{"compound": "monoclinic ZnBe₂Te₃", "space_group": "Cc, monoclinic", "system": "light: lamp, lifetime: 1, gap: HSE06, bands: semilocal, shift: -0.24", "method": "AMSET (on r2SCAN's bands)", "remark": "with an input set by hand", "mobility of electrons in the cell [cm²/(V s)]": 168.0, "mobility of holes in the cell [cm²/(V s)]": 145.9}
{"compound": "CaGeTe2", "space_group": "R-3m", "system": "light: 638, lifetime: 1, gap: HSE06, bands: semilocal", "method": "AMSET (on r2SCAN's bands)", "mobility of electrons in the cell [cm²/(V s)]": 61.9, "mobility of holes in the cell [cm²/(V s)]": 21.7}